formula, space group, functional, volume [Å³ per atom]
Sn2AuSrSi, "I4mm, tetragonal", GGA-PBEsol, 24.0